formula  case  method  calculated surface bandgap E<sub>g</sub> [eV]
delta-strontium metasilicate(001) surface  top layer 2 O, then O  DFT (r2SCAN)  5.00